DFT results

r2SCAN+rVV10 run on α-cristobalite SiO2(101) slab bearing 4.9 single silanols (≡Si-OH) per square nanometer of surface, band of the Hf-O stretch of OH bonded to Hf (one mode per cell) at the reacting site after the step O-Hf(NEtMe)(OH)2* + H2O → O-Hf(OH)3* + HNEtMe (earlier: Hf(NEtMe)4 binds at O-H and loses NEtMe as HNEtMe, then H2O replaces the grafted group's NEtMe with OH, releasing HNEtMe (twice)), lateral cell size 1.6 nm² (remark: the product may have lower forms) finished: mean bond length ⟨r⟩ of the stretching bonds = 1.919 Å, Cartesian interatomic force constant along the bond = 24.9 eV/Å²
rev-vdW-DF2 run on bare (0001)-oriented Ru, band of the W-C stretch of C bonded to O and W (2 modes per cell) at the reacting site before the step W(CO)5* → W(CO)4* + CO* (earlier: W(CO)6 dissociates at its bond to CO), lateral cell size 1.0 nm² finished: mean bond length ⟨r⟩ of the stretching bonds = 2.059 Å
r2SCAN+rVV10 run on Mo(110) with 0.5 ML O in threefold hollows, (2×1), band of the N-N stretch of NH2 bonded to Mo and N (mixed with the wag of NH2 bonded to Mo and N; one mode per cell) at the reacting site after the step N2H4 → NHNH2* + H* (N2H4 dissociates at a bond to H), lateral cell size 1.1 nm² (remark: the product may have lower forms) finished: mean bond length ⟨r⟩ of the stretching bonds = 1.425 Å, Cartesian interatomic force constant along the bond = 20.7 eV/Å², relative contribution of the named vibration to the band = 61 %
DFT-PBEsol run on pristine m-HfO2(-111) surface, band of the antisymmetric C-H stretch of CH3 bonded to N (the highest in wavenumber of 3 such; 2 modes per cell) at the reacting site after the step SiMe2(NMe2)2 → SiMe2(NMe2)* + NMe2*, lateral cell size 1.3 nm² (remark: the product may have lower forms) finished: mean bond length ⟨r⟩ of the stretching bonds = 1.100 Å
r2SCAN+rVV10 run on β-Si3N4(0001) with NH2 and NH coverages of 6.0 and 6.0 nm⁻², band of the symmetric N-H stretch of weakly hydrogen-bonded NH2 bonded to Hf and Si (one mode per cell) at the reacting site before the step N-Hf(NH2)(NMe2)2* + NH3 → N-Hf(NH2)2(NMe2)* + HNMe2 (earlier: Hf(NMe2)4 binds at N-H and loses NMe2 as HNMe2, then NH3 replaces the grafted group's NMe2 with NH2, releasing HNMe2), lateral cell size 1.5 nm² finished: mean bond length ⟨r⟩ of the stretching bonds = 1.017 Å, Cartesian interatomic force constant along the bond = 40.0 eV/Å², H-bond length d(H···N) = 2.59 Å
r2SCAN+rVV10 run on CH3-modified Si(111) with one Si–CH3 bond at every surface Si atom, band of the Si-C stretch of CH3 bonded to Si (9 modes per cell), lateral cell size 1.2 nm² finished: mean bond length ⟨r⟩ of the stretching bonds = 1.906 Å, Cartesian interatomic force constant along the bond = 12.1 eV/Å²
rev-vdW-DF2 run on surface-hydroxylated α-Al2O3(0001) with bridge-bonded OH at an areal density of 15.3 nm⁻², band of the O-H stretch of OH bonded to two Al (the lower in wavenumber of 2 such; one mode per cell) at the reacting site before the step O-H* + Si(nPr)Cl3 → O-Si(nPr)Cl2* + HCl, lateral cell size 1.4 nm² finished: mean bond length ⟨r⟩ of the stretching bonds = 0.972 Å
DFT-PBEsol run on amorphous InGaZnO4 with a surface OH density of 6.9 nm⁻², band of the Zr-O stretch of O bonded to two Zn and Zr (one mode per cell) at the reacting site before the step O-ZrCl3* + H2O → O-ZrCl2(OH)* + HCl (earlier: ZrCl4 binds at O-H and loses Cl as HCl), lateral cell size 1.2 nm² (remark: one small patch, and a learned potential made the glass; other bonds also changed, which the equation doesn't show) finished: mean bond length ⟨r⟩ of the stretching bonds = 1.932 Å
r2SCAN+rVV10 run on (110)-oriented germanium with hydrogen surface termination outside the reaction site, band of the symmetric B-H stretch of BH2 bonded to two Ge (one mode per cell) at the reacting site after the step B2H6(g) → BH3* + BH3(g) (at two bonded surface atoms (bare Ge and bare Ge)), lateral cell size 1.4 nm² (remark: the product may have lower forms) finished: mean bond length ⟨r⟩ of the stretching bonds = 1.194 Å, Cartesian interatomic force constant along the bond = 21.8 eV/Å²